WTiO5 (space group Pmn21) (under biaxial strain of +1.5% in the (100) plane, other dimensions fixed) was studied in GGA-PBE, where its hole effective mass (harmonic mean over directions) equals 2.500 m_e, its strain energy equals 4.365 meV per atom and its mean in-plane stress (negative in compression) equals 3.664 GPa.
Sn2GeSiO8 (space group Cmm2) was studied in GGA-PBEsol, where its me* equals 0.23 m_e.
Within GGA-PBE, rutile HfO2 (space group P42/mnm) (-2% biaxial strain in the (001) plane) is found to have a calculated minimum direct energy gap of 4.045 eV. In the lab, unstrained HfO2 (phase not stated) shows a smallest direct gap of 5.9 eV.
Within SevenNet-l3i5 (machine-learned potential), TiSnSr2O6 (space group Pmm2) is found to have a volume of 13.2 Å^3/atom.